According to N12, a neutral H interstitial in CaRuO4 in I41/amd (48-atom cell) has a net spin moment of the cell of 0.999 μB and a largest spin moment on one atom of 0.959 μB.

According to BEEF-vdW, Fe substituting for V in MgV2P2O10 in C2/m (1 in 6) has a net spin moment of the cell of 8.999 μB and a largest spin moment on one atom of 3.437 μB.

According to PBEsol, substitutional C on the N site (next to 1 Ga, 2 Ge and 1 Zn) in tetragonal Zn3Ga2Ge3N8 in P-4 (sublattice concentration 1/16) (remark: doubtful) has a net spin moment of the cell of 0.170 μB and a largest spin moment on one atom of 0.035 μB.

According to LDA, substitutional Ge on the N site (4-fold site) in monoclinic N2H3I3 in P21/m (sublattice concentration 1/8) (remark: doubtful) has a net spin moment of the cell of 0.259 μB and a largest spin moment on one atom of 0.020 μB.

According to r²SCAN, a neutral Sn vacancy in tetragonal NaBaAgSnS4 in I-4 (supercell of 32 atoms) has a net spin moment of the cell of 4 μB and a largest spin moment on one atom of 0.383 μB.

According to r2SCAN+rVV10, substitutional Zn on the Si site in monoclinic silicon disulfide in P21/c (sublattice concentration 1/12) has a net spin moment of the cell of 2 μB and a largest spin moment on one atom of 0.232 μB.

According to AM05, a neutral Ga vacancy in tetragonal ScGa2AlN4 in P-4m2 (supercell of 32 atoms) (remark: doubtful: the cell, or its vacuum, may be too small for this result) has a net spin moment of the cell of 1 μB and a largest spin moment on one atom of 0.410 μB.

At the vdW-DF-C09 level, substitutional Cl on the Se site (site 1 of 3) in triclinic K2GeSe3 in P-1 (sublattice concentration 1/18) shows a net spin moment of the cell of 1 μB and a largest spin moment on one atom of 0.303 μB.

According to AM05, Ag substituting for Hg (site 1 of 2) in LiHg2AlSe4 in I-4 (1 in 10) (remark: doubtful) has a net spin moment of the cell of 0.002 μB and a largest spin moment on one atom of 0.000 μB.

According to PBEsol+U, substitutional Mn on the Ta site in rhombohedral Ba2LaTaO6 in R-3 (sublattice concentration 1/4) has a net spin moment of the cell of 3.996 μB and a largest spin moment on one atom of 3.036 μB.

According to SCAN+rVV10, a neutral Fr interstitial in Fr2ScInCl6 in Fm-3m (30-atom cell) (remark: doubtful: the moment doesn't fit the electron count, so bands are partly filled on this k-mesh) has a net spin moment of the cell of 0.671 μB and a largest spin moment on one atom of 0.455 μB.

At the SCAN level, substitutional Li on the Al site (site 2 of 2) in rhombohedral aluminum carbide in R-3m (sublattice concentration 1/16) (remark: doubtful: the moment doesn't fit the electron count, so bands are partly filled on this k-mesh) shows a net spin moment of the cell of 0.925 μB and a largest spin moment on one atom of 0.252 μB.

At the PBEsol level, Nb substituting for In in wolframite InTaO4 in P2/c (1 in 4) shows a net spin moment of the cell of 1.968 μB and a largest spin moment on one atom of 1.083 μB.

According to vdW-DF2, substitutional Si on the As site in monoclinic Tl2CuAsO4 in P21 (sublattice concentration 1/4) has a net spin moment of the cell of 1.002 μB and a largest spin moment on one atom of 0.362 μB.

According to HSE06, a neutral Ba interstitial in trigonal Ba3ScRu2O9 in P-3m1 (supercell of 30 atoms) has a net spin moment of the cell of 0.000 μB and a largest spin moment on one atom of 1.592 μB.

At the LDA level, substitutional Zn on the Ga site in a sheet of GaBNP (sublattice concentration 1/8) (remark: doubtful: the moment doesn't fit the electron count, so bands are partly filled on this k-mesh) shows a net spin moment of the cell of 0.697 μB and a largest spin moment on one atom of 0.338 μB.